Calculated properties

## delta-MoN (P63mc, #186), uniaxial [0001] strain of -2%
DFT-PBEsol results
remark: doubtful
strain energy: 8.155 meV atom⁻¹

## Mn3 Rh3 Sn2 (P4mm, #99)
RPBE results
net magnetic moment μ: 1.10 μB per atom